| Crystal | Space group | System | Functional | Remark | Distance between the Ti-N neighbours that the load stretches most (at 47.5% tensile strain) [Å] |
|---|---|---|---|---|---|
| titanium nitride | No. 225 | relaxed [111] tensile loading at a fixed hydrostatic pressure of 4 GPa, with the pressurized crystal as the stress and strain reference | r2SCAN | past the first instability in r2SCAN | 2.423 |